Within r²SCAN+rVV10, the (11-20) surface of LiNbO2 (P63/mmc) (atoms: as cut, against: water) is found to have an ionization potential (semilocal DFT) of 3.42 eV and an electron affinity (semilocal DFT) of 1.57 eV. Within r²SCAN+rVV10, a (001) slab of rubidium lithium tin oxide (RbLiSnO2) (C2/m, monoclinic) (atoms: as cut) is found to have an ionization potential (semilocal DFT) of 1.52 eV and an electron affinity (semilocal DFT) of -0.34 eV. The (010) surface of Ga2GeO5 (P-1) was studied in r²SCAN+rVV10 (remark: about 0.6 eV less on a face of like energy), where its ionization potential (semilocal DFT) equals 8.16 eV and its electron affinity (semilocal DFT) equals 4.70 eV. Within r²SCAN+rVV10, ZnGa2GeN4 (110) (Pmn21, orthorhombic) is found to have an ionization potential (semilocal DFT) of 6.05 eV and an electron affinity (semilocal DFT) of 3.60 eV. A (010) slab of aluminum telluride (Al2Te3) (Cc, monoclinic) (atoms: as cut) was studied in r²SCAN+rVV10, where its ionization potential (semilocal DFT) equals 5.10 eV and its electron affinity (semilocal DFT) equals 3.33 eV. Within r²SCAN+rVV10, the (010) surface of Ag2SnTeS2 (Imm2) is found to have an ionization potential (semilocal DFT) of 5.31 eV and an electron affinity (semilocal DFT) of 4.96 eV. Within r²SCAN+rVV10, a (10-10) slab of magnesium zinc telluride (MgZn4Te5) (P3m1, trigonal) is found to have an ionization potential (semilocal DFT) of 5.46 eV and an electron affinity (semilocal DFT) of 3.63 eV. ilmenite-type MgMnO3 (01-12) was studied in r²SCAN+U+rVV10, where its ionization potential (semilocal DFT) equals 6.58 eV and its electron affinity (semilocal DFT) equals 3.95 eV. A (010) slab of copper niobium oxide (CuNb3O8) (C2/m, monoclinic) was studied in r²SCAN+rVV10, where its ionization potential (semilocal DFT) equals 6.46 eV and its electron affinity (semilocal DFT) equals 5.63 eV. A (110) slab of silver cadmium gallium telluride (AgCdGaTe3) (I-42d, tetragonal) was studied in r²SCAN+rVV10, where its ionization potential (semilocal DFT) equals 5.23 eV and its electron affinity (semilocal DFT) equals 4.47 eV. Within r²SCAN+U+rVV10, the (101) surface of NiTeO4 (P21/c) (atoms: as cut) is found to have an ionization potential (semilocal DFT) of 7.91 eV and an electron affinity (semilocal DFT) of 6.14 eV. Within r²SCAN+rVV10, a (110) slab of aluminum antimonide (AlSb) (F-43m, cubic) is found to have an ionization potential (semilocal DFT) of 5.02 eV and an electron affinity (semilocal DFT) of 3.63 eV. Measurements on it find an ionisation energy of 5.22 eV (single crystal, (110) face, 2e+17 carriers per cm³, 300 K, p-type, photoemission threshold) and an electron affinity of 3.65 eV (single crystal, (110) face, photoelectric threshold minus gap). Within r²SCAN+rVV10, the (110) surface of TiGeO4 (P-421m) is found to have an ionization potential (semilocal DFT) of 7.87 eV and an electron affinity (semilocal DFT) of 5.91 eV. A (010) slab of zinc beryllium telluride (Zn2BeTe3) (Cc, monoclinic) was studied in r²SCAN+rVV10, where its ionization potential (semilocal DFT) equals 5.39 eV and its electron affinity (semilocal DFT) equals 3.04 eV. Within r²SCAN+D3, the (11-20) surface of AlSiCN (P3m1) is found to have an ionization potential (semilocal DFT) of 5.79 eV and an electron affinity (semilocal DFT) of 1.91 eV. orthorhombic Ba2SiO4 (010) was studied in r2SCAN, where its ionization potential (semilocal DFT) equals 5.48 eV and its electron affinity (semilocal DFT) equals 0.08 eV.